Computed values

Compound & Case & Functional & Remark & Result \\
\hline
interstitial O near the interface of HfO2/SiO2 on Si(110) & 0.7 Å into the amorphous SiO2 from interface 3, the second interface of SiO2 with HfO2, bonded to 1 Hf + 1 O at charge 0, bonded to 3 Hf at charge -2 & HSE06 & one site in one model; one charge is only metastable; a lower state of another sort isn't counted; this method missed its lab check & trap energy ET − EV for the 0/-1 transition, referenced to the Si valence band -1.13 eV; EC − Et (0/-1, Si) 2.25 eV; Et − Ev (0/-1), a-HfO₂ 1.46 eV; EC − Et (0/-1, a-HfO₂) 4.09 eV; Et − Ev (0/-1), a-SiO₂ 2.16 eV; EC − Et (0/-1, a-SiO₂) 5.31 eV \\
interstitial H near the interface of SiO2 on Si(001) under 1.5% biaxial tension & 8.2 Å into Si from interface 1, 2 Si bonds at q = +1, 1 Si bonds at q = -1 & r2SCAN & one site in one model; the same calculation in HSE06 missed its lab check & trap energy ET − EV for the +1/-1 transition, referenced to the Si valence band 0.47 eV \\
dangling bond on a silicon atom with two Si and one O nearest neighbors, in the vicinity of the HfO₂/Si(001) interface & d = 0.5 Å into Si, interface 1: upper Si(001)/HfO₂ & HSE06 & one site in one model; this method failed its lab check & trap energy ET − EV for the +1/0 transition, referenced to the Si valence band 0.29 eV; trap energy ET − EV for the 0/-1 transition, referenced to the Si valence band 1.03 eV \\
interstitial hydrogen near the Si₃N₄/Si(001) heterointerface & z = 1.3 Å into a-Si₃N₄ (z = 0 at interface 2), nearest bonded atoms 1 N at q = +1 and 1 Si at q = -1 & HISS & one site in one model; one charge is only metastable; a lower state of another sort isn't counted; the defect moves or rebonds away from this site; the same calculation in HSE06 missed its lab check & trap energy ET − EV for the +1/0 transition, referenced to the Si valence band 3.02 eV \\